| crystal | symmetry | system | method | remark | result |
|---|---|---|---|---|---|
| CuFe2Co2Ni7 | P-4m2, no. 115 | [110], [001] shear strain component = +2.25% | EAM (force field) | - | strain energy 1.995 meV atom⁻¹; shearing stress 2.546 GPa |
| Mn3PtNi8 | C2/m | - | PBEsol | - | magnetic moment per atom 1.15 μB per atom |
| Cu3VO4 | I-42m | - | PBE | - | cell volume per atom 11.9 Å3/atom |
| germanium(IV) nitride | P31c, no. 159 | - | SevenNet-l3i5 (machine-learned potential) | - | cell volume per atom 12.8 Å3/atom |
| O'3-sodium nickelate | - | - | r2SCAN | doubtful: the gap is so narrow that the bands may be crossed or inverted | computed band gap 0.12 eV |
| ordered Cd0.5Zn0.5Te | P3m1, no. 156 | - | PBEsol | - | c33 86.08 GPa; c44 14.10 GPa; Poisson's ratio (Hill) 0.328; polycrystalline P-wave velocity 3.407 km s⁻¹; transverse acoustic velocity vT in polycrystalline form 1.723 km s⁻¹; ΘD (elastic) 182.9 K |
| AgAsF4 | Cmmm, no. 65 | at 8 GPa | BLYP | - | computed minimum direct band gap 1.222 eV |
| Li5Cr4FeO10 | R-3m, no. 166 | - | PBE+U | - | unit cell dimension a 2.970 Å; unit-cell edge length c 72.70 Å |